Si3GeSn2(010) surface (Imm2), 8.3 Å film with H-terminated surfaces; PBEsol; electron affinity 3.76 eV
gallium aluminum indium oxide Ga4AlIn3O12 (R3); PBE; energy of formation -1.79 eV per atom
EuGe2-type calcium disilicide(11-20) surface (P-3m1), 7.8-Å-thick slab; PBE; work function 3.82 eV
rubidium potassium selenide RbKSe3 (P1), antimony atom occupying a selenium lattice site (Sb_Se) (site 2 of 4), on 1 of 18 sublattice sites; LDA (remark: doubtful: it includes the strain energy of another functional's geometry); substitution energy 1.43 eV
titanium aluminide(001) surface (C2/m), 8.6-Å-thick slab; PBEsol; density of states within about 0.2 eV of the Fermi level 0.927 states/eV per atom
scandium gallium nitride ScGaN2 (P3m1), (11-20)-oriented surface, 5.1-Å-thick slab; SCAN; ionization potential 4.60 eV
fcc iridium (Fm-3m); TPSS; density of states within about 0.4 eV of the Fermi level 0.894 states/eV per atom
TaZrN (P31m); r²SCAN; volume 14.5 Å³ per atom